First-principles data

crystal; symmetry; theory; atomic volume [Å³/atom]
AlIn5Sb6; P3m1; r2SCAN; 34